Relaxed structures from a DFT study of the aqueous equilibrium [MoO(OH)3(H2O)] + C2H4O2 ⇌ [MoO(C2H3O2)(OH)2(H2O)2]; ligand, in any protonation state: acetate

They can include metastable forms and fragments. Learned potentials proposed many of the starting structures.

A dissolved species (2 C, 7 H, 1 Mo and 6 O atoms, doublet), relaxed in B3LYP-D4 in a continuum of water:
16
pbc="F F F"
Mo -0.122 -1.487 -0.364
O -0.486 1.957 -0.693
C 0.451 1.557 0.022
C 1.425 2.507 0.658
O 0.662 0.297 0.278
H 1.165 3.548 0.431
H 2.436 2.282 0.284
H 1.434 2.344 1.747
O 0.922 -2.143 -1.505
O -1.7 -2.587 -0.245
O -1.443 -0.252 -1.457
O 0.473 -2.092 1.365
H -1.733 -3.279 0.437
H -1.244 0.729 -1.247
H -2.398 -0.424 -1.39
H 0.158 -2.957 1.678

A dissolved species (2 C, 9 H, 1 Mo and 7 O atoms, doublet), relaxed in B3LYP-D4 in a continuum of water:
19
pbc="F F F"
Mo -0.533 -0.763 -1.129
O -0.321 -0.12 0.822
C -0.816 0.89 1.483
C -0.43 0.937 2.938
O -1.546 1.748 0.966
H -0.741 0.002 3.429
H -0.89 1.796 3.441
H 0.667 0.999 3.019
O -1.702 -1.956 -0.885
O 0.031 -0.937 -2.978
O 1.377 0.701 -1.124
O -1.525 0.812 -1.583
O 1.138 -2.144 -0.688
H -0.342 -0.302 -3.611
H 2.049 0.492 -1.793
H 1.855 0.749 -0.28
H -1.707 1.334 -0.763
H 1.639 -1.973 0.129
H 1.798 -2.265 -1.392

A dissolved species (2 C, 7 H, 1 Mo and 6 O atoms, doublet), relaxed in B3LYP-D4 in a continuum of water:
16
pbc="F F F"
Mo 1.383 0.816 -0.241
O 0.018 -0.522 0.745
C -1.01 -1.154 0.392
C -1.754 -1.991 1.374
O -1.481 -1.084 -0.81
H -2.312 -2.788 0.866
H -2.475 -1.333 1.89
H -1.065 -2.4 2.123
O 1.939 2.465 -1.085
O 0.242 0.417 -1.807
O 1.073 1.864 1.355
O 2.776 -0.134 -0.148
H -0.876 -0.456 -1.378
H 2.013 2.448 -2.054
H 0.158 1.063 -2.528
H 1.371 2.788 1.307

A dissolved species (2 C, 9 H, 1 Mo and 7 O atoms, doublet), relaxed in B3LYP-D4 in a continuum of water:
19
pbc="F F F"
Mo -0.338 -1.655 -0.539
O 0.576 0.467 0.124
C 0.145 1.625 -0.036
C 0.943 2.825 0.367
O -1.034 1.862 -0.538
H 0.568 3.168 1.346
H 2.005 2.568 0.462
H 0.799 3.643 -0.352
O 1.563 -2.077 -0.333
O -1.972 -0.439 -0.691
O 0.018 -1.17 -2.371
O -1.093 -3.163 -0.579
O -0.539 -1.53 1.664
H -1.523 0.937 -0.673
H 1.875 -2.174 0.582
H -2.577 -0.518 0.064
H 0.896 -1.423 -2.703
H -0.115 -2.246 2.168
H -0.197 -0.699 2.037

A dissolved species with 12 outer waters (2 C, 33 H, 1 Mo and 19 O atoms, doublet), relaxed in B3LYP-D4 in a continuum of water:
55
pbc="F F F"
Mo -1.44 0.699 -0.081
O -1.501 0.733 2.01
C -1.705 1.706 2.855
C -1.491 1.342 4.301
O -2.051 2.845 2.508
H -2.194 0.543 4.583
H -1.639 2.212 4.952
H -0.474 0.942 4.429
O -2.713 -0.4 -0.219
O -0.831 0.935 -1.939
O 0.41 1.877 0.489
O -2.292 2.441 -0.17
O 0.073 -0.84 0.002
H -0.981 1.827 -2.321
H 0.853 2.521 -0.119
H 1.043 1.583 1.194
H -2.326 2.827 0.739
H 0.448 -1.123 0.888
H -0.188 -1.667 -0.492
O 1.446 3.679 -1.238
H 2.106 3.256 -1.849
H 1.885 4.456 -0.862
O 1.942 0.981 2.506
H 2.897 0.969 2.34
H 1.671 0.031 2.533
O -0.849 -2.913 -1.374
H -0.224 -3.572 -1.711
H -1.173 -2.403 -2.169
O 3.068 2.333 -2.932
H 3.968 2.196 -2.598
H 2.617 1.456 -2.83
O 1.612 0.043 -2.624
H 1.9 -0.5 -1.874
H 0.716 0.382 -2.35
O -2.425 -3.53 0.832
H -2.315 -4.475 1.016
H -1.889 -3.363 0.022
O 0.812 -1.425 -4.82
H 1.216 -2.306 -4.812
H 1.214 -0.951 -4.052
O 0.999 -1.58 2.367
H 0.112 -1.827 2.732
H 1.554 -2.396 2.364
O -1.631 -1.919 2.953
H -1.923 -2.484 2.198
H -1.713 -0.998 2.629
O -1.599 -1.316 -3.403
H -1.415 -0.469 -2.933
H -0.831 -1.412 -4.011
O 2.584 -3.834 2.354
H 2.238 -4.524 1.765
H 3.471 -3.645 2.008
O -1.157 3.743 -2.303
H -1.65 3.47 -1.495
H -0.233 3.841 -1.986

A dissolved species with 12 outer waters (2 C, 33 H, 1 Mo and 19 O atoms, doublet), relaxed in B3LYP-D4 in a continuum of water:
55
pbc="F F F"
Mo -1.123 0.028 -0.322
O -1.115 0.265 1.769
C -1.664 1.14 2.555
C -1.39 0.958 4.023
O -2.391 2.059 2.134
H -1.983 0.099 4.379
H -1.679 1.85 4.591
H -0.331 0.719 4.187
O -1.999 -1.416 -0.277
O -0.664 0.213 -2.189
O 0.292 1.819 -0.012
O -2.494 1.399 -0.499
O 0.803 -0.975 -0.09
H -0.685 1.081 -2.665
H 0.965 1.954 -0.724
H 0.788 1.871 0.848
H -2.683 1.763 0.399
H 1.292 -0.856 0.772
H 1.477 -0.853 -0.821
O 1.996 -0.81 2.308
H 2.839 -1.274 2.429
H 1.298 -1.373 2.731
O -0.016 -3.598 0.465
H 0.322 -2.724 0.168
H -0.956 -3.569 0.22
O 1.09 -5.269 -1.43
H 0.739 -4.703 -0.699
H 2.05 -5.136 -1.409
O -0.263 -2.154 2.971
H -0.226 -2.793 2.23
H -0.686 -1.361 2.579
O -0.265 2.593 -3.493
H 0.612 2.579 -3.057
H -0.844 3.14 -2.91
O 0.725 -1.426 -3.84
H 0.114 -0.889 -3.274
H 0.432 -2.362 -3.737
O 2.098 2.078 -2.038
H 2.898 2.609 -1.906
H 2.398 1.14 -2.115
O 2.535 -0.628 -2.074
H 3.379 -1.104 -2.049
H 1.998 -1.023 -2.82
O 1.635 1.911 2.329
H 2.491 2.359 2.248
H 1.851 0.954 2.425
O -2.1 3.751 -1.809
H -1.732 4.348 -1.141
H -2.248 2.894 -1.33
O -0.12 -4.041 -3.565
H 0.026 -4.575 -4.36
H 0.354 -4.519 -2.839
O -3.633 3.916 3.758
H -3.049 4.688 3.772
H -3.157 3.254 3.204

A dissolved species with 12 outer waters (2 C, 31 H, 1 Mo and 18 O atoms, doublet), relaxed in B3LYP-D4 in a continuum of water:
52
pbc="F F F"
Mo 1.332 -0.397 1.19
O 0.353 2.908 1.025
C 1.312 2.672 1.795
C 1.975 3.776 2.572
O 1.788 1.489 1.989
H 1.548 4.753 2.318
H 3.056 3.769 2.365
H 1.848 3.58 3.648
O 2.567 -0.42 0.047
O 0.354 -2.041 0.847
O -0.176 0.549 0.086
O 2.125 -1.143 2.804
H 0.499 -2.776 1.484
H -0.178 1.517 0.347
H -1.124 0.196 0.08
H 1.88 -2.073 3
O -2.515 -1.029 -5.234
H -2.017 -0.227 -5.53
H -3.447 -0.827 -5.404
O 0.566 3.396 -1.786
H 0.518 3.303 -0.814
H -0.045 4.119 -1.995
O -2.599 -0.38 -0.117
H -3.267 0.319 -0.048
H -2.495 -0.557 -1.088
O -1.73 -0.84 -2.602
H -2.082 -1.002 -3.511
H -1.096 -1.569 -2.401
O 1.209 0.324 4.922
H 1.014 -0.251 5.678
H 1.712 -0.243 4.288
O 0.183 -2.636 -1.773
H 0.101 -3.593 -1.899
H 0.24 -2.491 -0.791
O -0.474 -0.017 2.832
H -0.039 0.255 3.68
H -1.09 0.695 2.598
O 0.097 1.124 -3.314
H -0.59 0.538 -2.919
H 0.202 1.903 -2.72
O -0.931 1.143 -5.84
H -0.533 1.262 -4.94
H -1.417 1.963 -6.014
O 0.813 -3.614 3.086
H -0.055 -3.335 3.471
H 0.902 -4.565 3.245
O -1.501 -2.403 3.878
H -1.251 -1.551 3.453
H -2.268 -2.718 3.375
O 1.938 -1.018 -3.292
H 1.393 -0.202 -3.312
H 1.398 -1.639 -2.759

A dissolved species with 12 outer waters (2 C, 31 H, 1 Mo and 18 O atoms, doublet), relaxed in B3LYP-D4 in a continuum of water:
52
pbc="F F F"
Mo 1.397 0.326 -0.427
O 0.246 3.319 0.888
C 1.389 2.965 1.245
C 2.23 3.828 2.144
O 1.939 1.863 0.851
H 1.607 4.542 2.695
H 2.936 4.39 1.509
H 2.818 3.208 2.833
O 2.435 0.632 -1.714
O 0.378 -1.181 -1.136
O -0.22 1.545 -0.962
O 2.481 -0.821 0.738
H -0.1 -1.833 -0.585
H -0.28 2.313 -0.327
H -1.154 1.173 -1.165
H 2.091 -1.699 0.916
O -0.151 -0.097 1.433
H 0.03 0.463 2.234
H 0.083 -1.012 1.72
O 0.74 -2.383 -3.454
H 0.721 -1.924 -2.566
H 1.608 -2.806 -3.525
O -2.634 -0.961 -3.628
H -2.412 -1.87 -3.33
H -1.842 -0.68 -4.143
O 0.613 -2.736 1.812
H 0.525 -3.238 2.635
H -0.07 -3.092 1.2
O -1.387 -3.137 -0.012
H -1.556 -3.345 -0.96
H -2.024 -2.432 0.238
O -0.258 -0.31 -4.955
H 0.118 0.509 -4.598
H 0.226 -1.034 -4.49
O -1.68 -3.483 -2.749
H -1.955 -4.311 -3.171
H -0.776 -3.287 -3.095
O -2.717 -0.834 0.824
H -1.861 -0.471 1.162
H -3.36 -0.736 1.542
O 0.556 1.239 3.676
H 0.136 0.852 4.458
H 1.465 0.843 3.646
O 3.009 0.114 3.245
H 2.849 -0.233 2.327
H 3.22 -0.667 3.777
O -1.026 5.585 1.839
H -0.559 4.777 1.524
H -1.84 5.253 2.245
O -2.588 0.683 -1.457
H -2.787 0.123 -0.671
H -2.609 0.069 -2.238
